First-principles data

PBEsol gives Ti6TaMoCu4 in I4/mmm (remark: doubtful: the cell and its end members may not have kept one structure) an alloy formation enthalpy from the P4/mmm parent compounds Ti$_{3}$MoCu$_{2}$ and Ti$_{3}$TaCu$_{2}$ of 22.75 meV/atom.